Simulation summary

formula, space group, method, result
intermetallic Sc6PtCu5, #65, r2SCAN meta-GGA, imaginary part of the dielectric constant due to interband transitions at 3 eV 6.9; imaginary part of the dielectric constant due to interband transitions at 5 eV 9.4
potassium lithium iridium chloride K2LiIrCl6, #164, r²SCAN+rVV10, energy separation ΔE to the next valence band 0.03 eV
intermetallic Pd8Ga2Sn, #12, r2SCAN meta-GGA, formation energy -0.51 eV per atom
Rh5AgZn6, Immm, r2SCAN meta-GGA, atomic volume 13.6 Å3/atom
intermetallic Cs2LiLuBi2, #72, r²SCAN+rVV10, conduction-band density-of-states effective mass 0.75 m0; N_c at 300 K 1.6e+19 cm^-3; energy separation between the two lowest conduction bands 0.02 eV; hole effective mass 0.88 m0; valence-band density-of-states effective mass 1.6 m0; effective DOS N_v (T = 300 K) 5.2e+19 cm^-3
BaMnCm2S5, #140, r2SCAN meta-GGA, minimum manganese–sulfur bond distance d_min 2.33 Å; minimum Cm–S interatomic distance 2.74 Å; minimum barium–sulfur bond distance d_min 3.38 Å
V7Mo, R-3m, r2SCAN meta-GGA, formation energy -0.04 eV per atom
YAg2AsSe4, #10, r2SCAN meta-GGA, E_hull 80 meV per atom; cohesive energy E_c 3.57 eV per atom; mass per unit volume 6.31 g/cm³
intermetallic MnFe2Ir, #123, r2SCAN meta-GGA, imaginary part of the dielectric constant due to interband transitions at 0.5 eV 25; imaginary part of the dielectric constant due to interband transitions at 0.75 eV 33; imaginary part of the dielectric constant due to interband transitions at 1 eV 37; imaginary part of the dielectric constant due to interband transitions at 1.25 eV 36; imaginary part of the dielectric constant due to interband transitions at 1.5 eV 39; imaginary part of the dielectric constant due to interband transitions at 2 eV 49
intermetallic LaMg3In2, #71, r2SCAN meta-GGA, reflectivity for light of wavelength 450 nm 60 %; reflectivity for light of wavelength 550 nm 67 %; reflectivity for light of wavelength 633 nm 64 %; reflectivity for light of wavelength 650 nm 63 %
intermetallic Sr3In4Sn4, #71, r2SCAN meta-GGA, tin 5p occupation number per atom 3.1; normalized first moment of the occupied Sn 5p projected density of states about E_F -2.53 eV
Y5AgGa2, I4/mcm, r2SCAN meta-GGA, yttrium 4d occupation number per atom 2.0; normalized first moment of the occupied Y 4d projected density of states about E_F -1.46 eV; silver 4d occupation number per atom 9.7; normalized first moment of the occupied Ag 4d projected density of states about E_F -5.06 eV; gallium 4s occupation number per atom 1.1; normalized first moment of the occupied Ga 4s projected density of states about E_F -6.39 eV
silver hafnium telluride Ag2HfTe3, #12, r²SCAN+rVV10, shear modulus G 19.0 GPa; E-modulus 49.6 GPa; Poisson's ratio 0.30; mass per unit volume 7.82 g/cm³; bulk modulus of elasticity 40.6 GPa; universal anisotropy 0.80
RuRh4Al5, P4/mmm, r2SCAN meta-GGA, Re(ε) at 633 nm -0.48; imaginary part of the dielectric function at 633 nm 16
Nb4VIr5, P4/mmm, r2SCAN meta-GGA, atomic volume 15.4 Å3/atom
yttrium ruthenium telluride Y6RuTe5, #12, r²SCAN+rVV10, N_4d(E_F) of Y in states/(eV·Y atom) 0.59; N_4d(E_F) of Ru in states/(eV·Ru atom) 0.11; N_5s(E_F) of Te in states/(eV·Te atom) 0.004; N_5p(E_F) of Te in states/(eV·Te atom) 0.057